Calculated properties

Compound, System, Functional, Remark, Result
low-cristobalite SiO₂ (101) facet terminated by single silanols at 4.9/nm², "surface O atom (bonded to Si, and to Si of the adsorbate; 0.1 Å above the adsorbate-free surface's top heavy atom) beside the adsorbed product of the step O-SiH(NMe2)2* + H2O → O-SiH(NMe2)(OH)* + HNMe2 (earlier: SiH(NMe2)3 binds at O-H and loses NMe2 as HNMe2), adsorption density 0.61 nm⁻²", PBEsol ΔSCF on r²SCAN+rVV10 geometries, "its lab check passed, but had no case like this; the product may have lower forms", "O 1s BE (vs. E_vac of the adsorbate-free surface, one-point calibration to experiment) 537.82 eV; O 1s core-level shift with respect to the substrate line -0.12 eV"
clean Si(100)-p(2×2) surface with asymmetric dimers, "O atom (bonded to H and O, and to Si of the surface) of intact adsorbed H2O2, adsorption density 0.85 nm⁻²", r²SCAN ΔSCF on r²SCAN+rVV10 geometries, "at best metastable, as a reacted form is lower; less sure, as electrons probably drifted into a level that the hole pulls down", "O 1s BE (vs. E_vac of the adsorbate-free surface, one-point calibration to experiment) 539.58 eV"
amorphous HfO₂ with 6.7 OH groups/nm², "O atom (bonded to C, and to Hf of the surface) of intact adsorbed tBuCOOH, adsorption density 0.84 nm⁻²", r²SCAN ΔSCF on r²SCAN+rVV10 geometries, "its lab check passed, but had no case like this; one small patch, and a learned potential made the glass; at best metastable, as a reacted form is lower", "O 1s BE (vs. E_vac of the adsorbate-free surface, one-point calibration to experiment) 537.09 eV; O 1s core-level shift with respect to the substrate line 2.74 eV; O 1s core-level shift excluding final-state screening, relative to the same line of the substrate 1.59 eV; ΔBE_final(O 1s) vs. substrate peak 1.15 eV"
amorphous Al2O3 with 7.2 OH per nm², "surface O atom (bonded to 3 Al; 3.0 Å below the adsorbate-free surface's top heavy atom) beside reacted HI (split into I (with no bond to the surface) and H (on O)), coverage 0.90 per nm²", HSE06 ΔSCF on r²SCAN+rVV10 geometries, "its lab check passed, but had no case like this; one small patch, and a learned potential made the glass; the surface is metastable, as it has a lower form; other products may be lower", "O 1s BE (vs. E_vac of the adsorbate-free surface, one-point calibration to experiment) 535.65 eV; O 1s core-level shift with respect to the substrate line -0.34 eV"